Calculated properties

HISS run on N dangling bond bonded to two Si and one Ga, close to the interface of Si₃N₄ on polar Al₀.₂₅Ga₀.₇₅N faces, interface 1, a-Si₃N₄ on the metal face of Al₀.₂₅Ga₀.₇₅N(0001), 1.4 Å into the Si₃N₄ (remark: one site in one model; shallow levels aren't counted; the carrier is trapped on other atoms nearby) finished: energetically favoured charge state with E_F at the top of the Al₀.₂₅Ga₀.₇₅N valence band = 1 e, most stable defect charge when the Fermi energy is at the bottom of the Al₀.₂₅Ga₀.₇₅N conduction band = -1 e
r²SCAN run on N vacancy close to the SiO₂/Al₀.₂₅Ga₀.₇₅N interface for the two polar orientations of Al₀.₂₅Ga₀.₇₅N, 1.3 Å into the Al0.25Ga0.75N from interface 1, the metal face, (0001), of Al0.25Ga0.75N against SiO2, at a site bonded to 1 Al + 3 Ga (remark: one site in one model; shallow levels aren't counted; the defect moves or rebonds away from this site) finished: energetically favoured charge state with E_F at the top of the Al₀.₂₅Ga₀.₇₅N valence band = 3 e